anatase TiO2:Zn,Sb (2 Zn and 4 Sb at Ti sites, 12-formula-unit cell), lowest arrangement found, stress-free, space group Cc, the ideal anatase cell's axes a ≤ b
functional: PBEsol on r²SCAN+rVV10 geometries
remark: not checked against measurements
mean Zn Born charge Z* parallel to a: 2.74 e
average Born effective charge of Zn along the b axis: 2.74 e
average dynamical effective charge of zinc in the c direction: 2.54 e
mean Ti Born charge Z* parallel to a: 5.20 e
average Born effective charge of Ti along the b axis: 5.54 e
average dynamical effective charge of titanium in the c direction: 5.12 e